r2SCAN gives Ge$_{2}$HfNbNi [C2/m, no. 12] a DOS within ~0.4 eV of E$_{F}$ of 0.475 states/eV per atom. HISS predicts that InNi$_{4}$Y [F$\bar{4}$3m, no. 216] has a DOS within ~0.4 eV of E$_{F}$ of 0.461 states/eV per atom. r2SCAN gives Co$_{3}$Fe$_{3}$Ni [I4mm, no. 107] a DOS within ~0.4 eV of E$_{F}$ of 0.630 states/eV per atom, a spin polarisation in the vicinity of the Fermi level of -58.63 % and a largest local spin magnetic moment μ$_{spin}$ of 2.954 Bohr magnetons. r2SCAN+D3(BJ) predicts that a neutral O vacancy (next to 2 V and 1 W) in W2TiVO8 [P2/m] (24-atom cell) (remark: not the ground state) has a DOS within ~0.4 eV of E$_{F}$ of 0.332 states/eV per atom, a spin polarisation in the vicinity of the Fermi level of 25.34 %, a net magnetic moment of the simulation cell (spin only) of 5.918 Bohr magnetons and a largest local spin magnetic moment μ$_{spin}$ of 1.787 Bohr magnetons. PBEsol predicts that Cr replacing Nb (CrNb) in NbRh [P4/mmm, no. 123] (1 out of 16) has a DOS within ~0.4 eV of E$_{F}$ of 0.810 states/eV per atom. HSE06 predicts that La$_{3}$N$_{6}$Ta$_{2}$ [I4/mmm, no. 139] has a DOS within ~0.4 eV of E$_{F}$ of 0.148 states/eV per atom. PBEsol gives Ag replacing W (AgW) in delta-tungsten mononitride (1 out of 18) a DOS within ~0.4 eV of E$_{F}$ of 0.423 states/eV per atom. WC gives the neutral Ge vacancy (VGe) in CoGeHf [P4/nmm, no. 129] (24 atoms per supercell) a DOS within ~0.4 eV of E$_{F}$ of 0.714 states/eV per atom. MS1 predicts that Au$_{4}$SbSr [F$\bar{4}$3m, no. 216] has a DOS within ~0.4 eV of E$_{F}$ of 0.343 states/eV per atom. PBEsol gives the neutral Si vacancy (VSi) (next to 8 Nb and 2 Si) in Nb$_{6}$Si$_{5}$ [C2/c, no. 15] (44 atoms per supercell) a DOS within ~0.4 eV of E$_{F}$ of 0.553 states/eV per atom. r2SCAN gives neutral Sn on the Te site (SnTe) (next to 3 Sn) in MoSnTe$_{4}$ [P$\bar{6}$m2, no. 187] (24 atoms per supercell) (remark: doubtful) a DOS within ~0.4 eV of E$_{F}$ of 0.298 states/eV per atom. mBEEF predicts that P replacing Bi (PBi) in AuBi$_{2}$Pd$_{3}$Sb$_{6}$ [R$\bar{3}$, no. 148] (1 out of 8) has a DOS within ~0.4 eV of E$_{F}$ of 0.387 states/eV per atom. LDA predicts that Ba$_{3}$KNb$_{4}$O$_{12}$ [P4/mmm, no. 123] has a DOS within ~0.4 eV of E$_{F}$ of 0.223 states/eV per atom. r2SCAN gives the neutral C interstitial (C$_\text{i}$) in RhRu$_{2}$ [P$\bar{3}$m1, no. 164] (54 atoms per supercell) a DOS within ~0.4 eV of E$_{F}$ of 0.992 states/eV per atom. LDA gives Al replacing Ge (AlGe) (site 2 of 4) in CuGe$_{4}$Zr$_{2}$ [Cmcm, no. 63] (Al doping level: 12.5%) a DOS within ~0.4 eV of E$_{F}$ of 0.347 states/eV per atom. r2SCAN+SOC predicts that neutral La on the Ca site (LaCa) (site 1 of 2) in Ca$_{3}$LaSn$_{12}$ [P4/mmm, no. 123] (32 atoms per supercell) has a DOS within ~0.4 eV of E$_{F}$ of 0.447 states/eV per atom.